Calculated properties

| Compound | Symmetry | System | Functional | Density of states within about 0.2 eV of the Fermi energy [states/eV per atom] |
|---|---|---|---|---|
| ordered In₀.₅Al₁.₅NAs | Cm | constrained to the GaAl₃N₂As₂ lattice | v2-sregTM | 0.058 |